Calculated properties

Within HSE, near-interfacial V_O defect with one H atom added, a-Al2O3 on a-SiO2 (in the amorphous Al2O3, 5.2 Å away from interface 1) (remark: one site in one model; shallow levels aren't counted; the passivant doesn't stay bonded at the defect; includes a wider rearrangement of the stack; its depth differs with its charge) is found to have a stable charge state at the VBM of amorphous Al2O3 of 3 e and an equilibrium charge state at EF = EC in a-Al2O3 of -1 e.